Simulation summary

Task: estimate the RPBE//rev-vdW-DF2 result for the elementary step CH3N(C)CH* + * → CH3NC* + CH* on Ru(0001) (remark: not checked against measurements).
Answer: reaction energy (each species adsorbed separately) -0.81 eV